| Formula | Symmetry | Case | Method | Remark | Result |
|---|---|---|---|---|---|
| Rh4Cu | R-3m | (01-12) surface | r2SCAN meta-GGA | - | workfunction 4.93 eV |
| Ge<sub>3</sub>Te<sub>4</sub> | C2/m, no. 12 | - | r2SCAN meta-GGA | - | mean atomic volume 32.2 Å3/atom |
| KSbO<sub>3</sub> | R-3, no. 148 | - | DD-r2SCANH with spin-orbit coupling | - | calculated bandgap energy 6.48 eV |
| Zn<sub>2</sub>Sn<sub>2</sub>Sb<sub>3</sub>As | C2, no. 5 | - | r2SCAN+rVV10 | - | density 5.70 g/cm³; decomposition energy (negative if stable) 11 meV per atom; cohesive energy of the solid 2.83 eV atom⁻¹ |
| Ni<sub>2</sub>V<sub>4</sub>O<sub>9</sub> | Cc, no. 9 | - | HSE06 hybrid DFT | without scattering by spins | κ<sub>ph</sub>(300 K) along a from HSE06 Boltzmann transport calculations 9.49 W m-1 K-1; κ<sub>lat</sub> along the b axis at 300 K from the phonon Boltzmann equation in HSE06 8.74 W m-1 K-1; HSE06 lattice thermal conductivity κ<sub>lat</sub> in the c direction at 300 K from the phonon Boltzmann equation 7.28 W m-1 K-1; directionally averaged lattice thermal conductivity κ<sub>L</sub> of the isotopically pure crystal at 300 K from the HSE06 phonon BTE 8.57 W m-1 K-1; lattice thermal conductivity (LTC) along the highest-LTC direction, HSE06-BTE, 300 K 9.67 W m-1 K-1 |
| Ca2V2O7 | P-1 | - | r2SCAN+rVV10 | - | lattice thermal conductivity along the most conductive direction at 300 K (BTE, r2SCAN) 2.95 W m-1 K-1 |
| CaCd2 | Imma | - | r2SCAN meta-GGA | - | net magnetization 0.00 Bohr magnetons per atom |
| HfNi<sub>2</sub>Si<sub>3</sub> | I4/mmm, no. 139 | - | r2SCAN meta-GGA | - | intermediate principal plasma energy normalized to the largest 1; solar absorptance of a flat surface 47 %; daylight transmittance at a film thickness of 10 nm 21 %; Q<sub>LSP</sub> (−ε′/ε″) at 300 nm 0.00; reflectance at 300 nm 46 %; 300 nm reflectivity contrast between light polarizations 2 points |
| Ag3In2 | P-3m1 | - | r2SCAN meta-GGA | - | formation energy from the elements -0.03 eV atom⁻¹ |
| Cu<sub>2</sub>HgGeTe<sub>3</sub>S | Cm, no. 8 | - | HSE06 hybrid DFT | - | calculated bandgap energy 0.49 eV |
| RbMg<sub>4</sub>As<sub>2</sub>P | P4/mmm, no. 123 | - | r2SCAN+rVV10 | - | density 3.02 g/cm³; decomposition energy (negative if stable) 26 meV per atom; cohesive energy of the solid 3.02 eV atom⁻¹ |
| ScRhGe(201) surface | Pnma, no. 62 | - | r2SCAN meta-GGA | - | workfunction 3.95 eV |
| MgZnS<sub>2</sub> | Pna2<sub>1</sub>, no. 33 | - | first-order quasi-harmonic phonons in HSE06 (with r2SCAN's k-mesh correction) | - | HSE06 volume at 300 K including vibrational effects 21.53 Å3/atom; fraction of the positive contribution to thermal expansion canceled by modes with negative Grüneisen parameters at 300 K (HSE06) 16 % |
| PaCl4F | I4/m | - | r2SCAN+rVV10 | - | maximum zone-center phonon frequency without the nonanalytic correction 356 1/cm; dominant Raman peak position (120–400 cm⁻¹ window) 355 1/cm; scattering efficiency S of the strongest band at Raman shifts from 120 to 400 cm⁻¹ 480.9 10⁻⁹ per cm and steradian; fraction of the full spectrum's integrated Raman intensity due to the strongest line from 120 to 400 cm⁻¹ 36 %; total Raman scattering efficiency in the 120–400 cm⁻¹ range (excluding LO modes) 791.2 10⁻⁹ per cm and steradian |
| LaIr<sub>2</sub>As<sub>2</sub> | P4/nmm, no. 129 | - | phonons alone in r2SCAN, at 300 K | - | r2SCAN electron mean free path at 300 K 4.8 nm |
| Pr<sub>5</sub>Bi<sub>4</sub>Te | I4/m, no. 87 | - | rev-vdW-DF2 | 4f levels left out | calculated bandgap energy 0.00 eV |